A slab cut parallel to the (010) plane of Ba2InPPb (≈10-Å-thick layer with the outermost In substituted by Ga, indices in the ordered crystal's lattice basis) was studied in r²SCAN, where its computed Eg equals 0.17 eV. Within HSE06, the (001) face of CsO3 (No. 14) (slab thickness = 7.7 Å) (remark: doubtful: the cells may differ in a second way, such as a distortion that only some of them made, so their differences needn't come from the stated change) is found to have a computed Eg of 1.25 eV.